Simulation summary

Within PBEsol ΔSCF on r²SCAN+rVV10 geometries, an N atom (in a molecule with no bond to the surface; bonded to 2 C and Zr; one of 3 alike) of intact adsorbed ZrCp(NMe2)3 on a-SiO2 (4.1 Si-CH3/nm²) (adsorbate coverage of 0.69 per nm²) (remark: not checked against measurements; one small patch, and a learned potential made the glass) is found to have a N 1s core-level shift relative to N bonded to 2 C and Zr in gas-phase ZrCp(NMe2)3 of -0.58 eV.
Within PBEsol ΔSCF on r²SCAN geometries, Ge on Si's site next to interstitial O in beta-Si3N4 [P63/m] (charge 0, atom: N with 1 O at 1.51 Å, 2 Si at 1.77 to 1.83 Å and 1 Ge at 1.88 Å, 1.5 Å from the defect) (remark: such values missed their lab check) is found to have a nitrogen 1s core-electron binding energy minus its value at the same site in the defect-free lattice of 2.30 eV and a N 1s core-level binding energy shift relative to the average over N sites in the perfect crystal of 2.40 eV.
An N atom (in C8H24N4Ta; bonded to 2 C and Ta, and to Ru of the surface; one of 3 alike) of the adsorbed product of the step Ta(NMe2)5 → Ta(NMe2)4* + NMe2* on uncovered (0001) face of ruthenium (adsorbate coverage of 0.99 per nm²) was studied in RPBE ΔSCF on r²SCAN+rVV10 geometries (remark: not checked against measurements; the product may have lower forms), where its N 1s CLS vs. the average over distinct N sites bonded to 2 C and Ta in gaseous pentakis(dimethylamido)tantalum(V), aligned to the vacuum level by adding the adsorbate-free slab's work function equals 1.11 eV.
An N atom (in H3N2; bonded to 2 H and N, and to Rh of the surface) of the adsorbed product of the step N2H4 → NHNH2* + H* (N2H4 dissociates at a bond to H) on bare Rh(111) (coverage 1.01 per nm²) was studied in RPBE ΔSCF on r²SCAN+rVV10 geometries (remark: not checked against measurements; the product may have lower forms), where its chemical shift of the nitrogen 1s binding energy relative to N with 2 H and one N as neighbours in N2H4 vapour after adding the work function of the surface without adsorbate equals -0.44 eV.
Within PBEsol ΔSCF on r²SCAN+rVV10 geometries, an N atom (in C6H18N3Sn; bonded to 2 C and Sn, and to Si of the surface; one of 2 alike) of reacted Sn(NMe2)4 (split into C6H18N3Sn (on Si) and C2H6N (on Si)) on pristine p(2×2)-reconstructed Si(100) with buckled dimers (adsorbate coverage of 0.85 per nm²) (remark: not checked against measurements; other products may be lower) is found to have a ΔBE(N 1s) relative to N bound to 2 C and Sn in TDMASn vapor of 0.83 eV.
Within PBEsol ΔSCF on r²SCAN+rVV10 geometries, an N atom (in C6H18HfN3O3; bonded to 2 C and Hf) of the adsorbed product of the step O-Hf(NMe2)3* + O3 → O-Hf(NMe2)2(NMeCH2-OOOH)* (earlier: Hf(NMe2)4 binds at O-H and loses NMe2 as HNMe2) on hydroxylated monoclinic HfO2(-111) surface (2.3 terminal OH/nm², 2.3 bridging OH/nm²) (adsorbate coverage of 0.76 per nm²) (remark: not checked against measurements; the product may have lower forms) is found to have a N 1s ΔBE (ref.: N bound to 2 C and 1 Hf in gaseous Hf[N(CH3)2]4) of -0.58 eV.
Within PBEsol ΔSCF on r²SCAN+rVV10 geometries, an N atom (in a molecule with no bond to the surface; bonded to 2 C and Si; accepting an H bond from O) of intact adsorbed SiMe3(NMe2) on amorphous InGaZnO4 with 6.9 OH groups/nm² (adsorbate coverage of 0.86 per nm²) (remark: not checked against measurements; one small patch, and a learned potential made the glass; the surface is metastable, as it has a lower form) is found to have a N 1s core-electron binding energy (CEBE) relative to that of N with 2 C and one Si as bonded neighbours in the free Me3SiNMe2 molecule of -0.16 eV.
Within PBEsol ΔSCF on r²SCAN+rVV10 geometries, an N atom (in C6H18N3Zr; bonded to 2 C and Zr, and to Al of the surface; one of 2 alike) of reacted ZrCp(NMe2)3 (split into C6H18N3Zr (on Al and O) and C5H5 (on Al)) on bare alpha-Al2O3 (0001) (adsorbate coverage of 0.73 per nm²) (remark: not checked against measurements; other products may be lower) is found to have a N 1s core-level shift relative to N bonded to 2 C and Zr in gas-phase ZrCp(NMe2)3 of 0.84 eV.
Interstitial C in wurtzite AlN [P63mc] (charge +2, atom: N with 1 C at 1.19 Å and 3 Al at 2.09 Å, 1.2 Å from the defect) was studied in r²SCAN ΔSCF (remark: such values missed their lab check), where its N 1s core-level binding energy shift from the defect-free crystal equals 4.59 eV, its initial-state contribution to the N 1s core-level shift relative to the perfect crystal equals 4.54 eV and its final-state contribution to the N 1s core-level shift relative to the perfect crystal equals 0.05 eV.